Calculated properties

At the LDA level, C40 CrSi2 (-1.2% strain applied along the [0001] axis) shows an average electron effective mass of 0.79 m₀. Experiment gives unstrained CrSi2 (C40, P6222) an electron mass of 7 m_e (density-of-states, approximate). According to GFN1-xTB (tight binding), BAs in P6_3/mmc, hexagonal (remark: doubtful: it relaxed to a cell whose proportions differ from the given one's by over 8%) has an average DOS within approximately ±0.2 eV of the Fermi level of 0.406 states/eV per atom, an average band velocity magnitude at EF of 10.03 10⁵ m/s and a relative energy vs. the sphalerite-type polymorph of 992.8 meV/atom. At the PBE level, ZrTiN2 in R-3m (on the lattice of ZrMoN2) shows an average DOS within approximately ±0.2 eV of the Fermi level of 0.415 states/eV per atom and an average band velocity magnitude at EF of 6.307 10⁵ m/s. According to rigid-ion Morse (force field), SnSiO4 in Cmmm, orthorhombic (biaxially strained by -4.5% in the (100) plane) has an energy relative to the unstrained structure of 59.54 meV/atom and a mean in-plane stress σ∥ (positive = tensile) of -22.48 GPa. At the PET-OMat-S (machine-learned potential) level, MgZn3S3Se in R3m shows a mean atomic volume of 21.8 A^3/atom. At the LDA level, a sheet of Mo2Te3S (+2.4% biaxial strain in its plane) (remark: doubtful) shows an ionisation energy of 4.98 eV. At the PBE level, Mg5ZnO6 in P2/m, monoclinic (uniaxial ε_[001] = -3.6%, ε⊥ = 0) shows a lowest zone-center optical phonon frequency (negative if imaginary) of 152.6 cm⁻¹, a direction-averaged optical dielectric constant of 3.401 and a long-wavelength index of refraction (isotropic average) of 1.844. According to r2SCAN, a two-dimensional structure of GaSe has an ionisation energy of 6.07 eV. At the PBE+D3 level, MgZnSi2N4 in P2_1, monoclinic (+1.6% strain applied along the [100] axis) (remark: doubtful) shows a hole effective mass (harmonic mean over directions) of 1.254 m₀. According to PBE, CoZnO2 in P3m1, trigonal has a maximum local spin moment of 2.442 μB. At the r2SCAN level, Sr2ZrSnO6 in I4/m, tetragonal (biaxially strained by +2.25% in the (001) plane) shows a relative change in the (001) interplanar spacing of -1.258 %. According to EAM (force field), Fe2CoNi in P4/mmm, tetragonal (remark: without LO-TO splitting) has a top zone-centre optical mode of 278 cm⁻¹.